crystal; symmetry; functional; volume per atom [Å³/atom]
CdHgSe2; P4/mmm, tetragonal; PET-OMat-S (machine-learned potential); 24.1